Task: estimate the WC result for Ir2CoTa in I-4m2.
Answer: theoretical bandgap energy 0.00 eV

Task: estimate the r2SCAN result for LiC2N2Br in C2/m.
Answer: theoretical bandgap energy 5.04 eV

Q: What does LDA give for InPdSc in Cmcm?
A: The theoretical bandgap energy is 0.00 eV.

Q: What does r2SCAN+SOC give for PbSnSi in Imm2?
A: The theoretical bandgap energy is 0.00 eV.